Simulation summary

Q: What does PBEsol ΔSCF on r2SCAN+rVV10 geometries give for a C atom (in C5H7O2; bonded to O and 2 C; one of 2 alike) of reacted acetylacetone (enol) (split into C5H7O2 (on Si) and H (on O)) on amorphous SiO2 after drying, with 1.4 free OH/nm² and exposed, strained Si centers (coverage 0.69 per nm²) (remark: not checked against measurements; one small patch, and a learned potential made the glass; the surface is metastable, as it has a lower form; other products may be lower; less sure, as electrons probably drifted into a level that the hole pulls down)?
A: The core-electron binding-energy shift of C 1s relative to C bonded to O and 2 C in Hacac vapour, C–O 1.25 Å, C–C 1.43 to 1.50 Å is 0.64 eV.

Q: What does PBEsol ΔSCF on r2SCAN+rVV10 geometries give for a C atom (in C6H18N3Zr; bonded to 3 H and N; one of 6 alike) of the adsorbed product of the step O-H* + Zr(NMe2)4 → O-Zr(NMe2)3* + HNMe2 on monoclinic ZrO2(-111) hydroxylated to 4.5 bridged OH groups/nm² (coverage 0.75 per nm²) (remark: not checked against measurements; the product may have lower forms)?
A: The C 1s core-level binding-energy shift relative to C bonded to 3 H and N in gaseous Zr(NMe2)4, averaged over 8 such atoms is -0.81 eV.